Calculated properties

nickel metasilicate (C2/c)
functional: PBEsol+SOC
total magnetic moment per atom: 0.4 μB/atom

CdGeTeO6 (P312), F substituting for O, 1 in 18
functional: PBEsol+D3(BJ)
remark: doubtful: it includes the strain energy of another functional's geometry
energy of substitution: 0.2 eV

Hf9In2Al (P4/mmm), neutral antisite aluminum on the indium sublattice, periodic cell with 24 atoms
functional: AM05
density of electronic states g(E) within roughly 0.4 eV on either side of the Fermi level: 0.852 states/eV per atom

Cr2Rh5 (C2/c)
functional: MACE-MPA-0 (machine-learned potential)
bulk modulus B0: 230 GPa

InGaAlP3(010) surface (Cc), 5.9 Å thick film
functional: GW (G₀W₀@PBEsol)
calculated band gap: 1.7 eV

Ag2Te2O7 (Imma)
functional: DFT-PBEsol
density of electronic states g(E) within roughly 0.4 eV on either side of the Fermi level: 0.324 states/eV per atom

In3Se2 (Fdd2), neutral interstitial selenium, In-rich case, periodic cell with 30 atoms
functional: DFT-HSE06
remark: doubtful: it includes the strain energy of another functional's geometry
ΔEf: 1.2 eV

Tl2PtCl4Br2(101) surface (I4/mmm), 11.4 Å thick film
functional: DFT-PBEsol
calculated direct band gap: 1.404 eV

ordered NaNbSe1.5S0.5(11-20) surface (P3m1), 3.5 Å thick film
functional: PET-OMAD-S (machine-learned potential)
specific surface energy: 0.8 J/m^2

Fe4CoPt3(100) surface (I4/mmm), 3.8 Å thick film
functional: DFT-PBEsol
total magnetic moment per atom: 1.9 μB/atom

CaAg2SnS4(100) surface (I-42m), 6.1 Å thick film
functional: DFT-PBEsol
ionization potential (IP): 5.3 eV

Zn4Sb3PI4 (Cm)
functional: PBE0
calculated band gap: 1.7 eV

InGa2Te3 (Cm), 2D sheet, number of layers: 2
functional: r2SCAN+rVV10
direction-averaged hole mass mh (harmonic mean): 0.679 m₀

Sc4InGeC2 (P-6m2), neutral vacancy on the germanium sublattice, periodic cell with 32 atoms
functional: DFT-r2SCAN
mean outward NN displacement Δr around the defect: 0.056 Å
largest host-atom relaxation distance: 0.346 Å

SrAgVTe3(001) surface (P2_1/m), 9.4 Å thick film
functional: DFT-PBEsol
total magnetic moment per atom: 0.3 μB/atom

Ga3Al2N2P3 (I-4m2)
functional: DFT-HSE06
CBM effective mass: 0.19 m₀

Ta5NbAs3P3 (P3m1), neutral interstitial oxygen, periodic cell with 36 atoms
functional: HLE17
density of electronic states g(E) within roughly 0.4 eV on either side of the Fermi level: 0.255 states/eV per atom

Sr2Pt3Ga4Sn (P-4m2), strontium-site potassium, substituted fraction x = 1/8
functional: DFT-r2SCAN
a-axis lattice constant: 4.372 Å
length of lattice vector c: 10.84 Å
average bond length at the dopant site (16 nearest neighbors): 3.417 Å
ΔV_atom/V_atom: 0.185 %

La2AsSe (P4/mmm), (110) surface, 15.2 Å film
functional: HISS
vacuum work function: 2.5 eV

NdTeCl (P4/nmm)
functional: DFT-HSE06
total magnetic moment per atom: 1.0 μB/atom

CaYPt2(110) surface (P4/mmm), 12.2 Å thick film
functional: vdW-DF-C09
remark: doubtful: it includes the strain energy of another functional's geometry
specific surface energy: 1.4 J/m^2

Zr2TiN(11-20) surface (P6_3/mmc), 7.9 Å thick film
functional: r2SCAN+D3(BJ)-ATM+SOC
density of electronic states g(E) within roughly 0.2 eV on either side of the Fermi level: 0.880 states/eV per atom

Ir4Ni(0001) surface (R-3m), 10.7 Å thick film
functional: MS-B86bl
density of electronic states g(E) within roughly 0.2 eV on either side of the Fermi level: 1.512 states/eV per atom

ruthenium oxide (P4_2/mnm), ruthenium-site cadmium, x_Cd = 25%
functional: PBEsol+DMFT
largest long-lived d-shell local moment in the paramagnetic state: 1.208 Bohr magnetons
largest equal-time local magnetic moment of any d shell: 1.999 Bohr magnetons

Fr2NiCl6(110) surface (Fm-3m), 3.6 Å thick film
functional: HISS+SOC
calculated band gap: 2.8 eV

Hf3SnTe4 (I4mm)
functional: r2SCAN+rVV10
V/N: 26 Å3/atom

Zr2Pt3Se10 (P-3m1), selenium-site arsenic (site 4 of 5), substituted fraction x = 1/30
functional: PET-OMat-S (machine-learned potential)
remark: doubtful: it includes the strain energy of another functional's geometry
energy of substitution: 1.8 eV

BaCuSi(001) surface (P2_13), 9.8 Å thick film
functional: PET-MAD-S 1.6 (machine-learned potential)
specific surface energy: 0.8 J/m^2

La7RuPt4 (Cm), platinum-site nickel (site 4 of 4), substituted fraction x = 1/12
functional: DFT-r2SCAN
energy of substitution: 2.2 eV

La6PtZn5 (C2/m)
functional: SOGGA11
density of electronic states g(E) within roughly 0.4 eV on either side of the Fermi level: 0.855 states/eV per atom

NiAl6 (R-3)
functional: DFT (LDA)
density of electronic states g(E) within roughly 0.4 eV on either side of the Fermi level: 0.367 states/eV per atom

Ba4MgIn (P4/mmm), (110) surface, 9.0 Å film
functional: HSEsol+SOC
remark: doubtful
density of electronic states g(E) within roughly 0.2 eV on either side of the Fermi level: 0.964 states/eV per atom